Computed values

RPBE//r2SCAN+rVV10 predicts that the reaction AlI* + 2 F* → Al vacancy + AlF2I(g) at a top Al atom (originally bonded to 3 F and 3 O) on (0001) surface of fluorinated α-Al₂O₃, 10.2 F atoms/nm² (1.37 nm² supercell with the surface rebuilt) (remark: not checked against measurements; the starting site has a lower form; the surface has many rebuilt forms, and lower ones may exist) has an E_des of the etch product of 2.55 eV.
rev-vdW-DF2 gives the bond-breaking step SiH₄* → SiH₃* + H* on bromine-precovered molybdenum (110), 6.2 Br nm⁻² (slab area 1.12 × 10⁻¹⁴ cm² per cell) (remark: this method missed its lab check on clean surfaces' barriers; an adsorbed state may be short-lived; it may split as it lands) an energy barrier for the surface reaction from the adsorbed initial state of 0.07 eV.
r2SCAN+rVV10//rev-vdW-DF2 gives the bond-breaking step CNC(CH₃)NC* → CNC(CH₂)NC* + H* on oxygen-precovered rhodium (111), 9.9 O nm⁻² (slab area 1.01 × 10⁻¹⁴ cm² per cell) (remark: the same calculation in rev-vdW-DF2 missed its lab check on clean surfaces' barriers; the layer rearranges into a higher form than its reference, and a lower one may exist; the search may have missed a lower arrangement of the layer; the slab's lower magnetic state isn't used) an energy barrier for the surface reaction from the adsorbed initial state of 2.33 eV, a reverse barrier referenced to the products adsorbed separately of 1.08 eV and a change in apparent activation energy relative to the clean surface, both measured from the gas phase of 2.54 eV.
r2SCAN on HSE06 geometries gives the B_Si defect in sinoite (disilicon dinitride oxide) (charge +1, spin 1, about C1 symmetry, nucleus: Si with 1 O at 1.61 Å and 3 N at 1.69 to 1.80 Å, 4.28 Å from the atom with the most spin) (remark: the isotropic part lacks core polarization) a Si-29 contact hyperfine constant of 11.4 MHz and an anisotropic ²⁹Si hyperfine constant b (A∥ = a + 2b) of -0.14 MHz.
LAK on r2SCAN geometries gives a Ga atom (bonded to 4 O; 2.63 Å from the defect) at an O vacancy holding two H (charge +2; as one H on metal and a hydroxyl; the missing O was bonded to 4 Ga; nearest metals Ga at 1.8 Å, Ga at 2.1 Å, Ga at 2.2 Å, Ga at 2.4 Å and Ga at 3.3 Å) in amorphous Ga₂O₃ (a-Ga₂O₃) (remark: such values missed their lab check; a learned potential made the glass) a ⁷¹Ga quadrupole coupling C_Q (eQV_zz/h) of 39.0 MHz.
rev-vdW-DF2 predicts that the band of the in-plane vibration of H bonded to three Cu (the higher in wavenumber of 2 such; one mode per cell) at the reacting site after the step aniline → NHPh* + H* (aniline dissociates at a bond to H) on bare Cu(111) surface (computational cell 0.9 nm² in area) (remark: not checked against measurements; the product may have lower forms) has an absolute IR intensity A per cell (E-field perpendicular to the surface) of 0.0 km/mol.
HSE06 + Boltzmann transport with a constant relaxation time predicts that Tl₃Ca₇N₂ in Cmmm, no. 65 (crystal structure from r2SCAN, cell edges c, a, b in order of increasing length) (remark: the same calculation in r2SCAN missed its lab check on Hall coefficients for a constant mean free path; a component's sign depends on the scattering that is assumed; may not be converged; so anisotropic that a polycrystal's value can lie far from the mean) has an ordinary Hall coefficient for B ∥ a and ωcτ ≪ 1 at 295 K (RH < 0 for electrons) of 1.34 ×10⁻¹⁰ m³/C, an ordinary Hall effect (OHE) coefficient in a weak b-axis magnetic field at 295 K (negative for electrons) of 1.16 ×10⁻¹⁰ m³/C, a low-field ordinary Hall coeff. (295 K, B ∥ c, n-type negative) of 10.2 ×10⁻¹⁰ m³/C and a direction-averaged initial slope dρ_H/dB of the ordinary Hall resistivity at 295 K (negative if electron-like) of 4.24 ×10⁻¹⁰ m³/C.
r²SCAN gives the a fault with a vector of about [0.35 -0.38 0.46], which began as the antiphase boundary on (2 3 1) with displacement vector 1/2[1 -1 1] in CsCl-type NiAl (remark: it slid to another displacement vector as it relaxed) a largest interstitial site radius, center to nearest nucleus of 1.77 Å.
r2SCAN+rVV10//rev-vdW-DF2 gives the reaction H2O* + O* → 2 OH* on Si-terminated C54-TiSi2(111) (remark: not checked against measurements) a reaction energy for separately adsorbed reactants and products of -0.29 eV.
PBE0-D3(BJ)/SMD//B3LYP-D4 gives the aqueous cleavage of the Ti-O bond of Ti(OH)3-OTi(OH)3 (a cluster model of TiO2) by acid hydrolysis with H3O⁺ (3 further explicit waters, etchant at 1 mol/L, hydrolysis) (remark: this method missed its lab check; the metal has fewer neighbors than in many solids, so may react far more easily than its film; the metal may hold too few waters; ωB97M-V's barriers on metals are below measured ones; forms with a further bridge, which can be much lower, were left out) an effective activation Gibbs energy at 25 °C (maximum rise above the lowest preceding minimum, reactants included) of 45.2 kJ mol⁻¹ and a log10 of the Eyring rate constant per bond (s⁻¹) at 25 °C and 1 M etchant of 4.9.
scalar-relativistic r2SCAN predicts that a two-atom system of uncharged Os and Pb in free space (lowest electronic state found, classical scattering, repulsive part of the potential, Pb projectile on a stationary Os target, lab-frame energy) (remark: not checked against measurements) has a nuclear contribution to the stopping cross section at 209 eV of 626 eV Å², a nuclear contribution to the stopping cross section at 627 eV of 1240 eV Å², a nuclear contribution to the stopping cross section at 2089 eV of 2440 eV Å² and a nuclear contribution to the stopping cross section at 6268 eV of 4260 eV Å².
PBEsol predicts that the Σ21 (4-21)[11-2] symmetric tilt grain boundary in CsCl-type RhAl (remark: not checked against measurements) has a grain boundary energy per unit area of 1.650 J/m2.
B2GP-PLYP-D3(BJ)//ωB97X-D3(BJ) gives the gas-phase dissociative electron attachment e⁻ + SiEt(OMe) → SiEt + OCH3⁻ (remark: not checked against measurements) a reaction threshold energy from thermochemistry at 0 K of 3.18 eV.
HSE06 gives polar orthorhombic (Pca21) Hf0.5Zr0.5O2 with Al on 6.25% of the cation sites, compensating vacancies on 1.56% of the O sites and uncompensated vacancies on 1.56% of the O sites (stress-free, one quasi-random Hf15Zr15Al2O62 cell) (remark: not checked against measurements) an isotropic aggregate bulk modulus, (KV + KR)/2 of 195 GPa and a shear modulus (Voigt–Reuss–Hill average) of 92 GPa.
r2SCAN-D4//ωB97X-D3(BJ) predicts that the gas-phase dissociation ZrCl3(OAc) → ZrCl2(OAc) + Cl (remark: not checked against measurements) has a bond dissociation energy at 0 K of 4.79 eV.
r2SCAN+rVV10 predicts that a slab model of the orthorhombic Pca21 HfO₂ (101) surface (free-standing, 8 cation layers) (c as polar axis, peroxo groups on both surfaces from 1 additional O per 36 Å² on each) (remark: not checked against measurements; it may have no barrier to the lower form; only metastable) has a mean Bader charge of the cations in cation layer 1 from the face the polarization points toward of 2.58 e, a mean Bader charge of the cations in cation layer 2 from the face the polarization points toward of 2.63 e, a mean Bader charge of the cations in cation layer 3 from the face the polarization points toward of 2.66 e, a mean Bader charge of the cations in cation layer 4 from the face the polarization points toward of 2.66 e, a mean Bader charge of the cations in cation layer 5 from the face the polarization points toward of 2.66 e and a mean Bader charge of the cations in cation layer 6 from the face the polarization points toward of 2.68 e.
LAK ΔSCF on r2SCAN geometries gives a Zn atom (neighbours O at 1.89, 1.99 and 2.11 Å; H at 1.66 Å; nearest metal Ga at 2.74 Å; 1.66 Å from the defect) at interstitial H (charge -1; as H on metal; nearest metals Zn at 1.7 Å, In at 2.1 Å, Ga at 2.2 Å, In at 3.2 Å and In at 3.7 Å) in amorphous In-Ga-Zn oxide (In:Ga:Zn = 4:1:1) (remark: not checked against measurements; a learned potential made the glass; usually not the lowest form at this charge; includes a lasting rearrangement of the glass; without the cell's charged background, about 0.2 eV higher per unit of positive charge) a Zn 2p core-level shift (CLS) from the mean Zn binding energy in the pristine film of 0.08 eV.
r2SCAN with semicore states predicts that a Ga atom (bonded to 4 O at 1.82 to 1.88 Å) (the lower in coupling of 2 such) in amorphous In-Ga-Zn oxide (In:Ga:Zn = 2:2:1) (defect-free, quenched sample 8) (remark: such values missed their lab check; a learned potential made the glass) has a ⁷¹Ga quadrupole coupling C_Q (eQV_zz/h) of 14.7 MHz.
scalar-relativistic r2SCAN gives a two-atom system of uncharged Rb and La in free space (lowest electronic state found, classical scattering, repulsive part of the potential, Rb projectile on a stationary La target, lab-frame energy) (remark: not checked against measurements) a nuclear contribution to the stopping cross section at 162 eV of 449 eV Å², a nuclear contribution to the stopping cross section at 485 eV of 812 eV Å², a nuclear contribution to the stopping cross section at 1615 eV of 1430 eV Å² and a nuclear contribution to the stopping cross section at 4846 eV of 2280 eV Å².
r²SCAN predicts that N on C's site in C in Fd-3m (charge +1) (remark: such values missed their lab check) has an initial-state EB(defective) − EB(pristine) for C 1s, averaged over 4 atoms 1.6 Å from the defect center of 2.23 eV and an initial-state EB(defective) − EB(pristine) for C 1s, averaged over 12 atoms 2.5 Å from the defect center of 0.97 eV.
optB88-vdW//rev-vdW-DF2 gives adsorbed CH₃CHC(O)CHCCHCHCH on Ru(0001) (remark: the same calculation in rev-vdW-DF2 missed its lab check) a formation energy referenced to gas-phase CH₄, H₂O and H₂ of 6.10 eV.
transition-state theory on PBE0-D3(BJ) with Lindemann falloff gives the gas-phase reaction Hf(N(CH3)2)4 → Hf(CH3NCH2)(N(CH3)2)2 + HN(CH3)2 (remark: the same calculation in ωB97M-V missed its lab check on main-group rates; the saddle lies below the separated products) a log₁₀ kub (s⁻¹), upper bound at T = 300 °C and p(N₂) = 100 Pa of -3.6.
r²SCAN gives phosphorus-doped SnO₂ (space group P42/mnm) with 4.17% of the tin substituted (1.1×10²¹ dopant atoms/cm³) (periodic neutral impurities, r2SCAN lattice of the undoped host, spin-orbit coupling neglected) (remark: the same calculation in HSE06 missed its lab check) a computed Δ(EC − EV) of the pristine host with the same density n of jellium-compensated electrons of -0.007 eV, an upward shift of the absorption onset energy (pristine host, same electron density, uniform neutralising background) of 1.483 eV, an electron optical effective mass (undoped host, same electron concentration, jellium background) of 0.405 m0 and an intraband plasma frequency of the pure host at equal electron doping with a homogeneous neutralizing background of 1.98 eV.
r2SCAN+rVV10 gives sodium- and aluminum-codoped wurtzite ZnO, with 16.7% and 16.7% of cation sites occupied, respectively (relaxed lattice parameters and positions (zero stress), one Zn₃₂Na₈Al₈O₄₈ SQS, no configurational averaging) a calculated density of 4.752 g/cm³, an effective polar phonon frequency for E ⊥ c of 386 cm⁻¹ and an effective polar optical phonon frequency parallel to the c axis of 375 cm⁻¹.
ωB97M-V/C-PCM//B3LYP-D4 gives H₃O⁺-assisted hydrolysis of Zr(OH)₂F–OZr(OH)₃ (a cluster mimicking ZrO₂) at the Zr–O bond in water (reactants plus 3 explicit H2O, etchant conc. 1 M, hydrolysis route) (remark: this method missed its lab check; the metal has fewer neighbors than in many solids, so may react far more easily than its film; the metal may hold too few waters; ωB97M-V's barriers on metals are below measured ones; forms with a further bridge, which can be much lower, were left out) an effective activation Gibbs energy at 25 °C (maximum rise above the lowest preceding minimum, reactants included) of 68.2 kJ mol⁻¹ and a log10 of the Eyring rate constant per bond (s⁻¹) at 25 °C and 1 M etchant of 0.9.
RPBE//rev-vdW-DF2 predicts that HCO* → CO* + H* on the Si-terminated NbSi₂(101̄2) surface (remark: not checked against measurements) has a reaction energy for separately adsorbed reactants and products of -0.54 eV.
r²SCAN gives an In atom (with a share of the trapped electrons; neighbours O at 2.14, 2.21, 2.33 and 2.42 Å; nearest metal Zn at 2.57 Å; 2.78 Å from the defect) at interstitial H (charge -1; as a hydroxyl; nearest metals Ga at 2.5 Å, Ga at 2.6 Å, Zn at 2.6 Å, In at 2.8 Å and Ga at 2.8 Å) in amorphous In-Ga-Zn-O (In:Ga:Zn = 1:2:1) (remark: such values missed their lab check, which had only other elements; a learned potential made the glass; it may ionize in a larger cell; metals trap two of the electrons, and in HSE06 such forms are almost never as stable as charge +1) a C_Q (e²qQ/h) of ¹¹⁵In of -334 MHz and a η (EFG) of 0.41.
HSE06 on r2SCAN geometries predicts that the shifted (110) antiphase boundary in GaSb (gallium antimonide) in F4̄3m, no. 216 (rigidly shifted along the boundary plane from the ideal structure, periodicity 30 Å) (remark: not checked against measurements; a shift away from the gap comes only from the repetition) has a computed decrease in band gap of 0.102 eV, a valence band maximum relative to that of the perfect crystal of 0.130 eV and a CBM shift relative to the perfect crystal of 0.028 eV.
B3LYP-D4/C-PCM predicts that the aqueous cleavage of the Ge-Si bond of GeH-Si at a corner of a ten-atom cage cut from silicon and capped with H, as on a (111) face, with Si elsewhere (a cluster model of SiGe) by F⁻ (3 more waters included explicitly, 1 mol dm⁻³ etchant, proceeds directly with no adduct) (remark: this method missed its lab check; ωB97M-V's barriers for Ge and SiGe are far above those from measured etch rates) has a Gibbs free energy increase at 25 °C between the two points that define the ωB97M-V barrier of 179.0 kJ mol⁻¹.
PBE0-D3(BJ)/SMD//B3LYP-D4 gives the aqueous cleavage of the Si-O bond of Si(CH(CH3)2)(OH)2-OSiH3 (a cluster model of a low-k film or a silane's monolayer) by F⁻ (3 added explicit waters, c(etchant) = 1 mol/L, along the associative path) (remark: this method missed its lab check) a G(reactant complex) − G(separated reactants) at 25 °C of 16.2 kJ mol⁻¹, a relative Gibbs energy of TS1 (Si-F formation, 25 °C, separated reactants taken as zero) of 58.3 kJ mol⁻¹, a free energy of the adduct intermediate relative to the isolated reactants at 25 °C of 56.6 kJ mol⁻¹, a Gibbs free energy of TS2 (Si–O bond cleavage) relative to the separated reactants at 25 °C of 76.1 kJ mol⁻¹ and a relative Gibbs energy of the post-reaction complex (25 °C, separated reactants as zero) of 31.8 kJ mol⁻¹.
LAK + Boltzmann transport with a constant mean free path predicts that Pd₄Y₃ in R3̄, no. 148 (crystal structure from r2SCAN) (remark: the same calculation in r2SCAN missed its lab check; the mean Hall coefficient's sign depends on the scattering that is assumed) has an ordinary Hall coefficient for B ∥ a and ωcτ ≪ 1 at 295 K (RH < 0 for electrons) of -0.411 ×10⁻¹⁰ m³/C, a low-field ordinary Hall coeff. (295 K, B ∥ c, n-type negative) of 1.77 ×10⁻¹⁰ m³/C and a direction-averaged initial slope dρ_H/dB of the ordinary Hall resistivity at 295 K (negative if electron-like) of 0.317 ×10⁻¹⁰ m³/C.
r2SCAN+rVV10 predicts that SiH₄ on GaN(0001) with the top Ga atoms 75% NH₂- and 25% NH₃-covered (0.95 intact molecules per nm²) (remark: the slab has an unscreened polarization field) has a surface deformation energy of 0.00 eV, a molecular deformation energy on adsorption of 0.00 eV, an interaction energy of the deformed adsorbate and surface of -0.23 eV, a nonlocal correlation contribution to the adsorption energy (dispersion) of -0.13 eV, a change in zero-point energy upon adsorption of 0.03 eV and a highest harmonic vibrational frequency of the adsorbate of 2238 cm⁻¹.